Computed values

compound; case; method; remark; shortest bond length Hf-O [Å]; longest bond length Hf-O [Å]; bond length Hf-Cl (to the adsorbate) [Å]
HfO2 (amorphous, 6.7 surface OH per nm²); "surface Hf atom (bonded to 6 O, and to Cl of the adsorbate; 3.1 Å below the adsorbate-free surface's top heavy atom) beside intact adsorbed SiCl4, adsorbate coverage of 0.84 per nm²"; r2SCAN+rVV10; "one small patch, and a learned potential made the glass; at best metastable, as a reacted form is lower"; 2.05; 2.21; 2.67